Task: estimate the transition-state theory on optB88-vdW//r2SCAN+rVV10 result for tetrakis(ethylmethylamido)hafnium adsorbed on a full inhibitor layer of acetylacetone (enol) (bound by Hacac + OH* → C5H7O2* + H2O; 3.3 per nm²), less one molecule per cell, on amorphous HfO2 with 6.7 OH per nm² (1.19 nm² cell, gas at 10 Pa) (remark: not checked against measurements; crowded by its periodic images; one patch of a glass that a learned potential made; with estimated vibrations).
Answer: log10 of the equilibrium site occupancy (fraction of sites) by the intact molecule at 250 °C, neglecting reactions -4.7

Q: What does r2SCAN ΔSCF on r2SCAN+rVV10 geometries give for a Cl atom (bonded to Al, and to Si of the surface) of intact adsorbed AlMe2Cl on clean NiSi(010) (Pnma setting, b the shortest axis) (adsorbed at an areal density of 0.89/nm²) (remark: not checked against measurements; the thin slab distorts; the surface is metastable, as it has a lower form; at best metastable, as a reacted form is lower)?
A: The core-level Cl 2p3/2 binding-energy shift (relative to Cl bonded to Al in gaseous AlMe2Cl, after adding the adsorbate-free surface's work function) is -1.22 eV, the initial-state part of the Cl 2p3/2 shift (relative to Cl bonded to Al in gaseous AlMe2Cl, after adding the adsorbate-free surface's work function) is 1.59 eV and the final-state (screening) part of the Cl 2p3/2 shift (relative to Cl bonded to Al in gaseous AlMe2Cl, after adding the adsorbate-free surface's work function) is -2.81 eV.

Q: What does CCSD(T)//ωB97X-D3(BJ) give for the reaction Si(SiH₃)Cl₂(g) + e⁻ → Si(SiH₃)Cl⁺(g) + Cl(g) + 2e⁻ (remark: not checked against measurements)?
A: The thermochemical reaction threshold ΔE(0 K) is 11.69 eV.

Task: estimate the HSE06 on r2SCAN geometries result for a Ga atom (bonded to 4 O; 3.63 Å from the defect) at interstitial H (charge -1; as a hydroxyl; nearest metals Ga at 2.4 Å, Zn at 2.6 Å, In at 3.0 Å, Ga at 3.1 Å and Zn at 3.3 Å) in amorphous In-Ga-Zn oxide (In:Ga:Zn = 1:3:2) (remark: such values missed their lab check; a learned potential made the glass; metals trap two of the electrons, and in HSE06 such forms are almost never as stable as charge +1; includes a lasting rearrangement of the glass).
Answer: ⁷¹Ga quadrupole coupling constant (C_Q) -19.7 MHz

Q: What does r2SCAN+rVV10 give for SF₆ adsorbed on amorphous Al₂O₃ (F: 7.2 nm⁻²) (molecularly adsorbed at 0.90 per nm²) (remark: one small patch, and a learned potential made the glass; the surface is metastable, as it has a lower form)?
A: The shortest bond from adsorbate F to surface Al is 2.19 Å and the largest Δd(S-F) on adsorption is 0.079 Å.

Q: What does r2SCAN on HSE06 geometries give for Al on Si's site next to interstitial F in α-quartz SiO2 (space group P3221) (charge +1, spin 1/2, about C1 symmetry, nucleus: O with 1 Si at 1.66 Å and 1 Al at 1.74 Å, with the most spin) (remark: a lower, rearranged state exists; HSE06, which gave the structure, may spread the hole too far; in a test radical the isotropic part was over 25% off the all-electron value)?
A: The ¹⁷O hyperfine coupling (Axx + Ayy + Azz)/3 is -45.2 MHz and the ¹⁷O anisotropic HFCC A_aniso (A∥ = A_iso + 2A_aniso) is -62.3 MHz.

Task: estimate the ωB97X-D3(BJ) result for gaseous PF2⁻ (singlet, anion of: phosphorus difluoride).
Answer: zero point energy (ZPE) 0.103 eV

Q: What does ωB97M-V/C-PCM//B3LYP-D4 give for H₃O⁺-assisted Si–C bond cleavage by HF in the low-k organosilicate cluster model Si(OH)₃-CH₃ in aqueous solution (microsolvated by 3 additional H2O, c(preassociated etchant) = 1 mol/L, associative path) (remark: this method missed its lab check)?
A: The Gibbs free energy of activation ΔG‡ at 25 °C for the greatest climb from the reactants or any previously reached minimum is 161.6 kJ mol⁻¹ and the log10 of the per-bond transition state theory rate in s⁻¹ at 25 °C with 1 M preformed etchant complex is -15.5.

Task: estimate the r²SCAN result for the Σ19 (331)[1-10] symmetric tilt grain boundary in rock-salt HfN (remark: not checked against measurements).
Answer: grain boundary energy (γgb) 1.895 J/m² and excess volume per unit interface area 0.68 Å

Q: What does DD-PBE0 on HSE06 geometries give for a C interstitial defect (Cᵢ) in zinc-blende Si₀.₅Ge₀.₅ (an ordered alloy, charge +1, spin 1/2, about C2v symmetry, nucleus: C with 2 Si at 1.84 Å and 1 Ge at 1.88 Å, part of the defect and with the most spin) (remark: sensitive to the k-mesh; rough, as it's sensitive to the k-mesh)?
A: The isotropic ¹³C hyperfine coupling constant is 41.2 MHz and the dipolar ¹³C hyperfine coupling constant T (A∥ = a_iso + 2T) is 39.3 MHz.

Task: estimate the DD-r2SCAN result for interstitial Ir in zinc-blende GaAs (space group F-43m) (net spin 2 μB at charge +1 and 1 μB at charge 0, in a metastable form at charge +1) (remark: the spin is unsure; such values missed their lab check).
Answer: energy released on relaxing charge state +1 from the equilibrium geometry of charge state 0 to its own 0.29 eV, SHR in charge state +1, from the geometry of charge state 0 32, effective phonon energy ħΩ in charge state +1, along the +1/0 configuration coordinate 9 meV, energy released on relaxing charge state 0 from the equilibrium geometry of charge state +1 to its own 0.25 eV, SHR in charge state 0, from the geometry of charge state +1 21 and effective phonon energy ħΩ in charge state 0, along the +1/0 configuration coordinate 11 meV

Task: estimate the RPBE result for H grain-boundary diffusion in the Σ = 11 (113)[11̄0] symmetric tilt GB of FCC Al (remark: the same calculation in r2SCAN missed its lab check).
Answer: ΔE_seg (reference: most stable solute site in bulk Al, negative = segregation favored) -0.17 eV

Task: estimate the PBEsol on r2SCAN geometries result for Ru_i in amorphous HfO₂ (charge state +2, EF at midgap, averaged over the lowest-energy site of each cell) (remark: not checked against measurements; a learned potential made the glass).
Answer: solution energy with bulk ruthenium as the reference state 2.75 eV and E_sol vs. isolated Ru atom -5.02 eV

Task: estimate the PBE0-D3(BJ)//ωB97X-D3(BJ) result for the gas-phase dissociative ionization e⁻ + AlMe(nBu) → Al(nBu) + CH3⁺ + 2 e⁻ (remark: not checked against measurements).
Answer: thermochemical reaction threshold ΔE(0 K) 12.03 eV

Task: estimate the PBE0-D3(BJ)//ωB97X-D3(BJ) result for the dissociative attachment process e + CuBr₂ → Br⁻ + CuBr in the gas phase (remark: not checked against measurements; the double hybrid and the other functionals disagree).
Answer: thermochemical reaction threshold ΔE(0 K) -0.94 eV

Task: estimate the r²SCAN result for a Zn atom (bonded to 4 O at 1.94 to 2.14 Å) in amorphous multicomponent oxide with In, Ga and Zn cations in a mole ratio of 5:1:6 (defect-free, melt-quenched sample 3) (remark: such values missed their lab check; a learned potential made the glass).
Answer: zinc-67 quadrupolar coupling C_Q -24.8 MHz and asymmetry ηQ of the quadrupole coupling tensor 0.74